{"formula": "indium gallium arsenide InGa3As4", "sg": "P-43m, cubic", "case": "interstitial indium", "xc": "the study of a defect in DD-RSH-CAM (with r²SCAN+rVV10's lattice and size correction)", "min(ET − EV, EC − ET) for the deepest defect level in DD-RSH-CAM [eV]": 0.44}